{"formula": "OH-terminated α-cristobalite SiO₂(101), 4.9 single SiOH/nm²", "case": "reaction O-HfCl3* + H2Se → O-HfCl2(SeH)* + HCl (co-reactant's ligand exchange; following O-H* + HfCl4 → O-HfCl3* + HCl; the grafted Hf is bonded to one O and one OH of the surface), slab model with a 1.63 nm² lateral cell", "xc": "transition-state theory on r²SCAN+rVV10", "remark": "this method missed its lab check on barriers; a lower path may exist; the products lie above the transition state", "log10 of the rate constant of crossing the barrier in s⁻¹ (from the adsorbed state, 300 °C)": 4.5, "log10 of the rate constant of crossing the barrier in s⁻¹ (from the adsorbed state, 400 °C)": 5.7}
{"formula": "otherwise H-terminated 4H-SiC(0001̄) with bilayer steps", "case": "reaction SiH3* + H* → SiH2* + H2(g) (elimination from an adsorbed fragment; the group's H leaves with the other site's H) at an atom of a step's edge and the lower terrace's nearest (Si-SiH3 and C-H), slab model with a 2.62 nm² lateral cell", "xc": "transition-state theory on rev-vdW-DF2//r²SCAN+rVV10", "remark": "not checked against measurements", "log10 of the rate constant of crossing the barrier in s⁻¹ (1100 °C)": 2.0, "log10 of the rate constant of crossing the barrier in s⁻¹ (1350 °C)": 3.6, "log10 of the rate constant of crossing the barrier in s⁻¹ (1600 °C)": 4.9}
{"formula": "β-Si₃N₄(0001), surface coverage 6.0 NH₂ nm⁻² and 6.0 NH nm⁻²", "case": "reaction N-H* + N-SiH2I* → (N)2SiH2* + HI (later ligand exchange; following N-H* + SiH2I2 → N-SiH2I* + HI; the grafted Si is bonded to one NH of the surface), slab model with a 1.50 nm² lateral cell", "xc": "transition-state theory on rev-vdW-DF2//r²SCAN+rVV10", "remark": "r2SCAN+rVV10 missed its lab check on barriers; the products lie above the transition state", "log10 of the rate constant of crossing the barrier in s⁻¹ (100 °C)": 0.6, "log10 of the rate constant of crossing the barrier in s⁻¹ (200 °C)": 2.9, "log10 of the rate constant of crossing the barrier in s⁻¹ (300 °C)": 4.4, "log10 of the rate constant of crossing the barrier in s⁻¹ (400 °C)": 5.4}
{"formula": "otherwise adsorbate-free Si(001)-(2×1)", "case": "reaction H* + H* → H2(g) (recombinative desorption) at the two atoms of one dimer (Ge-H and Ge-H), slab model with a 2.36 nm² lateral cell", "xc": "transition-state theory on r²SCAN+rVV10", "remark": "this method missed its lab check on barriers; a higher saddle may lie on the way; other bonds change too; the surface rearranged as it relaxed", "log10 of the rate constant of crossing the barrier in s⁻¹ (400 °C)": -0.9, "log10 of the rate constant of crossing the barrier in s⁻¹ (600 °C)": 2.4, "log10 of the rate constant of crossing the barrier in s⁻¹ (800 °C)": 4.5, "log10 of the rate constant of crossing the barrier in s⁻¹ (1000 °C)": 6.0}
{"formula": "Ti(0001) with 5.1×10¹⁴ Cl/cm² on its terrace", "case": "etch step *TiCl3 + *Cl → TiCl4(g) (the Ti is an adatom, and takes Cl from the terrace), periodic surface cell, 1.19 nm² in area", "xc": "transition-state theory on RPBE//r²SCAN+rVV10", "remark": "not checked against measurements; its electronic state is in doubt; r2SCAN+rVV10's magnetism here may be an artefact; the products lie above the transition state", "log10 of the rate constant of crossing the barrier in s⁻¹ (25 °C)": 6.9, "log10 of the rate constant of crossing the barrier in s⁻¹ (250 °C)": 9.5, "log10 of the rate constant of crossing the barrier in s⁻¹ (600 °C)": 10.9}
{"formula": "Si(100)-(2×1) surface with every surface dimer terminated by one Cl per atom", "case": "etch step (*Si)SiCl3 → *SiCl + SiCl2(g) (SiCl2 leaving; once the site has reacted with 2 Cl2; Ge in place of one of the site's Si neighbours), periodic surface cell, 1.18 nm² in area", "xc": "transition-state theory on HSE06-D3(BJ)//r²SCAN+rVV10", "remark": "r2SCAN+rVV10 missed its lab check on barriers; includes the strain of a crowded layer", "log10 of the rate constant of crossing the barrier in s⁻¹ (25 °C)": -2.3, "log10 of the rate constant of crossing the barrier in s⁻¹ (250 °C)": 4.3, "log10 of the rate constant of crossing the barrier in s⁻¹ (600 °C)": 7.8}
{"formula": "hydroxyl-covered α-Al₂O₃(0001) surface bearing 15.3 bridging OH groups nm⁻²", "case": "reaction O-H* + Si(nPr)Cl3 → O-Si(nPr)Cl2* + HCl (first ligand exchange), slab model with a 1.37 nm² lateral cell", "xc": "transition-state theory on HSE06-D3(BJ)//r²SCAN+rVV10", "remark": "r2SCAN+rVV10 missed its lab check on barriers", "log10 of the rate constant of crossing the barrier in s⁻¹ (from the adsorbed state, 100 °C)": -3.3, "log10 of the rate constant of crossing the barrier in s⁻¹ (from the adsorbed state, 200 °C)": -0.2, "log10 of the rate constant of crossing the barrier in s⁻¹ (from the adsorbed state, 300 °C)": 1.9, "log10 of the rate constant of crossing the barrier in s⁻¹ (from the adsorbed state, 400 °C)": 3.3}
{"formula": "otherwise clean Ge(001)-2×1 with its in-plane lattice constant strained by −3.0%", "case": "reaction H* + H* → H2(g) (recombinative desorption) at neighbouring atoms of two dimers in one row (Ge-H and Ge-H), slab model with a 2.41 nm² lateral cell", "xc": "transition-state theory on r²SCAN+rVV10", "remark": "this method missed its lab check on barriers; a state with two lone dangling bonds may have a lower, spin-polarized form", "log10 of the rate constant of crossing the barrier in s⁻¹ (300 °C)": -1.6, "log10 of the rate constant of crossing the barrier in s⁻¹ (400 °C)": 0.8, "log10 of the rate constant of crossing the barrier in s⁻¹ (500 °C)": 2.5}
{"formula": "bare InAs(110) surface", "case": "reaction Si (adatom) + In (top layer) → Si (top layer) + In (adatom) (an adatom's exchange into the top layer), slab model with a 1.57 nm² lateral cell", "xc": "transition-state theory on rev-vdW-DF2//r²SCAN+rVV10", "remark": "not checked against measurements", "log10 of the rate constant of crossing the barrier in s⁻¹ (400 °C)": 10.2, "log10 of the rate constant of crossing the barrier in s⁻¹ (550 °C)": 10.7, "log10 of the rate constant of crossing the barrier in s⁻¹ (700 °C)": 10.9}
{"formula": "Ru(0001) surface, no adsorbates or surface termination groups", "case": "reaction NMe2* + H* → HNMe2 (ligand's removal by adsorbed hydrogen; following HNMe2 → NMe2* + H*), slab model with a 1.01 nm² lateral cell", "xc": "transition-state theory on RPBE//r²SCAN+rVV10", "remark": "not checked against measurements; the products lie above the transition state", "log10 of the rate constant of crossing the barrier in s⁻¹ (100 °C)": -1.2, "log10 of the rate constant of crossing the barrier in s⁻¹ (200 °C)": 2.0, "log10 of the rate constant of crossing the barrier in s⁻¹ (300 °C)": 4.1, "log10 of the rate constant of crossing the barrier in s⁻¹ (400 °C)": 5.6}
{"formula": "clean Si(001)-2×1 with one As atom at the nearest top-layer site of the same type, not bonded to the site", "case": "reaction AsH3(g) → AsH2* + H* (dissociative adsorption) at the two atoms of one dimer (bare Si and bare Si), slab model with a 2.36 nm² lateral cell", "xc": "transition-state theory on HSE06-D3(BJ)//r²SCAN+rVV10", "remark": "r2SCAN+rVV10 missed its lab check on barriers; a lower path may exist; the adsorbed state is at another site", "log10 of the rate constant of crossing the barrier in s⁻¹ (from the adsorbed state, 400 °C)": 7.7, "log10 of the rate constant of crossing the barrier in s⁻¹ (from the adsorbed state, 600 °C)": 8.9, "log10 of the rate constant of crossing the barrier in s⁻¹ (from the adsorbed state, 800 °C)": 9.6, "log10 of the rate constant of crossing the barrier in s⁻¹ (from the adsorbed state, 1000 °C)": 10.0}
{"formula": "otherwise clean GaAs(111)A-2×2", "case": "reaction C2H5* → H* + C2H4(g) (β-hydride elimination; the group's β H atom goes to a surface Ga atom that is two bonds from its site) at two bonded surface atoms (Ga-C2H5 and bare As), slab model with a 1.66 nm² lateral cell", "xc": "transition-state theory on r²SCAN+rVV10", "remark": "not checked against measurements", "log10 of the rate constant of crossing the barrier in s⁻¹ (400 °C)": 0.8, "log10 of the rate constant of crossing the barrier in s⁻¹ (550 °C)": 3.0, "log10 of the rate constant of crossing the barrier in s⁻¹ (700 °C)": 4.6}